Simulation summary

AgSnTeO₆ (space group C2/c, #15) by r2SCAN -> elastic constant (C11) 249 GPa, elastic constant (C12) 123 GPa, elastic constant (C13) 55.3 GPa, elastic constant (C22) 212 GPa, elastic constant (C23) 38.0 GPa, elastic constant (C33) 104 GPa